compound; symmetry; case; functional; remark; result
uncovered (111) face of copper; -; "N atom (bonded to 2 H and C, and to Cu of the surface; one of 2 alike) of intact adsorbed ethylenediamine, at a coverage of 1.14/nm²"; r2SCAN ΔSCF on r2SCAN+rVV10 geometries; not checked against measurements; "core-level N 1s binding-energy shift (relative to N bonded to 2 H and C in gaseous ethylenediamine, a mean over 2 such atoms, after adding the adsorbate-free surface's work function) 0.05 eV; initial-state part of the N 1s shift (relative to N bonded to 2 H and C in gaseous ethylenediamine, a mean over 2 such atoms, after adding the adsorbate-free surface's work function) 3.06 eV; final-state (screening) part of the N 1s shift (relative to N bonded to 2 H and C in gaseous ethylenediamine, a mean over 2 such atoms, after adding the adsorbate-free surface's work function) -3.01 eV"
wurtzite AlN; P63mc, hexagonal; pair made of a Ga-on-Al substitution and a B-on-Al substitution (Ga_Al–B_Al), charge 0, atom: N with 1 B at 1.67 Å, 2 Al at 1.93 Å and 1 Ga at 1.99 Å, 1.7 Å from the defect; PBEsol ΔSCF on r2SCAN geometries; such values missed their lab check; ΔBE(N 1s) vs. defect-free bulk 0.36 eV
bare (110) face of GaAs; -; "N atom (bonded to 2 C and Ti; one of 2 alike) of intact adsorbed Ti(NMe2)4, at a coverage of 0.74/nm²"; PBEsol ΔSCF on r2SCAN+rVV10 geometries; not checked against measurements; N 1s core-electron binding energy shift ΔCEBE relative to N with 2 C and Ti as bonded neighbours in Ti(NMe2)4 vapour 0.42 eV
bare, unpassivated NiSi(010) (space group No. 62, Pnma setting, b shortest); -; N atom (bonded to H, C and Si, and to Si of the surface) of intact adsorbed SiH2(NHtBu)2, at a coverage of 0.44/nm²; PBEsol ΔSCF on r2SCAN+rVV10 geometries; "not checked against measurements; the thin slab distorts; the surface is metastable, as it has a lower form"; core-level N 1s binding-energy shift (relative to N bonded to H, C and Si in gaseous SiH2(NHtBu)2, after adding the adsorbate-free surface's work function) 0.53 eV
Si4O5N2/Si(001); -; "N atom (bonded to 2 Si at 1.61 Å with an angle of 157°; 3.7 Å from the defect's centre; 1.7 Å into the amorphous Si4O5N2 from the interface) at an N vacancy (charge -1; 1.6 Å into the amorphous Si4O5N2 from the interface) in a stack"; HSE06 ΔSCF; "atoms' shifts narrowly missed their lab check; one small model of the interface"; change in the same atom's N 1s binding energy on introducing the defect -3.45 eV
uncovered (111) face of platinum; -; "N atom (in C2H6N; bonded to 2 C, and to 2 Pt of the surface) of the adsorbed product of the step Hf(NMe2)4 → Hf(NMe2)3* + NMe2*, at a coverage of 0.94/nm²"; RPBE ΔSCF on r2SCAN+rVV10 geometries; "not checked against measurements; the program warned about the relaxation's electronic state; the product may have lower forms"; vacuum-referenced N 1s binding-energy shift (work function of the adsorbate-free surface added) vs. N bonded to 2 C and Hf in gas-phase tetrakis(dimethylamino)hafnium 1.27 eV
Si3N4 capped with SiO2; -; "N atom (bonded to 1 H at 1.01 Å, 1 P at 1.70 Å and 1 Si at 1.73 Å; bonded to the added P; 0.5 Å into the amorphous Si3N4 from the interface) at a Si dangling bond (backed by three N) with P in place of the Si (charge 0; 2.1 Å into the amorphous Si3N4 from the interface) in a stack"; HSE06 ΔSCF; "atoms' shifts narrowly missed their lab check; one small model of the interface"; change in the same atom's N 1s binding energy on introducing the defect 0.23 eV
bare (100) face of TiN; -; "N atom (in C10H24N3W; bonded to C and W) of the adsorbed product of the step W(NtBu)2(NMe2)2 → W(NtBu)2(NMe2)* + NMe2*, at a coverage of 0.86/nm²"; RPBE ΔSCF on r2SCAN+rVV10 geometries; "not checked against measurements; the product may have lower forms"; core-level N 1s binding-energy shift (relative to N bonded to C and W in gaseous W(NtBu)2(NMe2)2, after adding the adsorbate-free surface's work function) -1.93 eV
uncovered (111) face of aluminum; -; "N atom (in C6H14N; bonded to 2 C, and to Al of the surface) of the adsorbed product of the step SiH3(NiPr2) → SiH3* + NiPr2*, at a coverage of 0.91/nm²"; PBEsol ΔSCF on r2SCAN+rVV10 geometries; "not checked against measurements; the product may have lower forms"; ΔBE(N 1s) vs. N bonded to 2 C and Si in SiH3(NiPr2)(g) (adsorbate-free surface work function added) -2.44 eV
bare (10-10) face of GaN; -; "N atom (bonded to 2 C and Ti; one of 2 alike) of intact adsorbed Ti(NMe2)4, at a coverage of 1.01/nm²"; HSE06 ΔSCF on r2SCAN+rVV10 geometries; "not checked against measurements; partly dissociated, with a bond stretched by over 18%"; N 1s core-electron binding energy shift ΔCEBE relative to N with 2 C and Ti as bonded neighbours in Ti(NMe2)4 vapour 0.31 eV
bare (111) face of Cu2O; -; "N atom (bonded to 2 C and Hf, and to Cu of the surface; one of 2 alike) of intact adsorbed HfCp(NMe2)3, at a coverage of 0.81/nm²"; HSE06 ΔSCF on r2SCAN+rVV10 geometries; "not checked against measurements; another termination may be more stable; the surface is metastable, as it has a lower form; partly dissociated, with a bond stretched by over 18%"; N 1s CLS referenced to N bonded to 2 C and Hf in free CpHf(NMe2)3, average of 3 like atoms 0.39 eV
Si3N4/GaN (polar faces); -; "N atom (bonded to 3 Ga at 1.87 to 1.88 Å; 3.6 Å from the defect's centre; 0.8 Å into the GaN from the interface at the N face (000-1) of GaN) at a Si dangling bond (backed by three N) (charge 0; spin moment 1 μB; 1.0 Å into the amorphous Si3N4 from the interface at the N face (000-1) of GaN) in a stack"; HSE06 ΔSCF; "atoms' shifts narrowly missed their lab check; one small model of the interface; the mean of any spin-split line"; change in the same atom's N 1s binding energy on introducing the defect 0.00 eV